r2SCAN+DMFT at 600 K with U = 6 eV, paramagnetic predicts that MnF3 (space group No. 15) (u: 6.0, double counting: following, bands: r2scan, kelvin: 600) has a paramagnet's gap by DMFT of 2.3 eV, a paramagnet's largest lasting local moment along one axis by DMFT of 3.91 μB and a largest instantaneous local moment along one axis by DMFT of 3.96 μB.

r2SCAN+rVV10 gives Nb2ZrO5 (space group No. 148) a calculated band gap of 0.41 eV.

G₀W₀@HSE06 with spin-orbit coupling gives BiAs (space group No. 166) (start: HSE06) a margin of the class by G0W0 of 0.59 eV, an inversion energy by G0W0 (negative if inverted) of -1.87 eV and a lasting inversion energy by G0W0 of -0.59 eV.

DFT (r2SCAN) gives MnCaGe (space group No. 189) a density of 4.42 g/cm³, a cohesive energy of 3.58 eV/atom and a states at Fermi level of 0.051 per eV per atom.

r2SCAN+rVV10 gives OsTm4NdTe4 (space group No. 8) a density of 8.83 g/cm³, an energy above competing phases of 51 meV/atom and a states at Fermi level of 0.26 per eV per atom.

DFT (r2SCAN) gives the (001) surface of WSe2 (space group No. 62) a surface energy of 0.04 J/m².

DFT (r2SCAN) gives GeRuO3 (space group No. 36) a density of 7.29 g/cm³, an energy above competing phases of 74 meV/atom and a cohesive energy of 5.11 eV/atom.

DFT (r2SCAN) gives ThMgN2 (space group No. 166) a density of 7.98 g/cm³, an energy above competing phases of 137 meV/atom and a cohesive energy of 5.63 eV/atom.

As measured, CdTeO3 (cubic) has a density of 5.99 g/cm³. r2SCAN+rVV10 gives CdTeO3 (space group Pnma) a density of 6.80 g/cm³ and a cohesive energy of 3.76 eV/atom.

r2SCAN+rVV10 gives AuMoAsS (space group No. 160) a magnetic moment of 0.00 μB per atom.

DFT (r2SCAN) predicts that BaHgGe2O6 (space group P1) has a magnetic moment of 0.00 μB per atom.

r2SCAN+U gives Fe2NiSiO6 (space group No. 14) (remark: the magnetic order is undecided) a magnetic moment of 0.20 μB per atom.

r2SCAN+rVV10 gives MoS (space group No. 166) a volume of 17.9 Å³ per atom.

r2SCAN+rVV10 predicts that NbPTe3Se (space group No. 3) has a volume of 25.9 Å³ per atom.

r2SCAN+rVV10 predicts that Ag7BiGe3O12 (space group P312) has a volume of 13.2 Å³ per atom.

DFT (r2SCAN) predicts that CoCr2Sc (space group No. 8) has a volume of 15.2 Å³ per atom.

DFT (r2SCAN) gives PdFe6 (space group No. 47) a formation energy of -0.04 eV per atom.

Experiment gives YAs (cubic, Fm-3m) a density of 5.59 g/cm³. hybrid DFT (HSE06) predicts that YAs (space group No. 216) has a calculated least direct gap of 2.28 eV, a calculated band gap with spin-orbit coupling of 2.23 eV, a density of 4.05 g/cm³ and an energy above competing phases of 565 meV/atom.

DFT (r2SCAN) gives GaTi2Si (space group No. 109) a density of 5.16 g/cm³, an energy above competing phases of 44 meV/atom, a cohesive energy of 4.86 eV/atom and a states at Fermi level of 0.49 per eV per atom.

DFT (r2SCAN) gives Sn3BN5 (space group No. 55) a volume of 11.5 Å³ per atom.

r2SCAN+rVV10 gives VTaSbTe6 (space group No. 15) a density of 7.14 g/cm³, an energy above competing phases of 88 meV/atom, a cohesive energy of 3.73 eV/atom and a states at Fermi level of 0.22 per eV per atom.

r2SCAN+DMFT at 600 K gives MoFeCsO5 (space group No. 62) (double counting: following, kelvin: 600) a magnetic ions' share of the states at the poorer edge of the gap by DMFT, taken as 0 if there is no gap or a wide band sets it of 7 %.

Measurements on FeO (Fm-3m) find a density of 5.8 g/cm³ (293 K) and a cohesive energy of 932 kJ/mol (heats of formation). DFT (r2SCAN) predicts that FeO (space group No. 119) has a density of 5.13 g/cm³ and a cohesive energy of 4.96 eV/atom.

Experiment gives MgSe (F-43m) a band gap of 4.05 eV (zinc blende, 300 K). hybrid DFT (HSE06) predicts that zincblende MgSe (space group No. 216) has a calculated least direct gap of 3.67 eV.

DFT (r2SCAN) predicts that Ga4In2O9 (space group No. 165) has a bulk modulus of 211 GPa.

DFT (r2SCAN) predicts that Sr4O3 (space group No. 129) has a largest atomic moment of 0.11 μB, a magnetisation of 0.02 T and a size of the spin polarisation at Fermi level of 21 %.

DFT (r2SCAN) gives Nb2Ti3Sb (space group No. 158) a magnetic moment of 0.00 μB per atom.

PET-OMat, harmonic, on a structure that the potential relaxed and DFT didn't predicts that Cr2BaTe4 (space group No. 62) has a lowest optical phonon at Γ (negative if imaginary) by a learned potential of 34 cm⁻¹, a highest phonon at Γ without the LO shift by a learned potential of 210 cm⁻¹, a lowest phonon among the waves that double the cell (negative if imaginary) by a learned potential of 21 cm⁻¹, a most imaginary phonon (negative, or 0 if there is none) by a learned potential of 0 cm⁻¹, a top of the phonon spectrum by a learned potential of 216 cm⁻¹ and a mean phonon frequency by a learned potential of 119 cm⁻¹.

r2SCAN+DMFT at 600 K predicts that V2MgSe3 (space group No. 193) (double counting: following, bands: r2scan, kelvin: 600) has a share of one kind of magnetic ion in the states at the poorer edge of the gap by DMFT of 88 %.

r2SCAN+rVV10 predicts that PtCu2P2 (space group Pca21) has a formation energy of -0.41 eV per atom.

DFT (r2SCAN) gives hexagonal Fe3Ge a bulk modulus of 141 GPa.

hybrid DFT (HSE06) gives Li24MnO15 (space group No. 2) a magnetic moment of 0.00 μB per atom.